DFT results

HSE06@PBE predicts that the Ge1 Se2 Sn1 (11-20) surface (space group R3m) (4.1 Å film) has an electron affinity χ of 3.6 eV.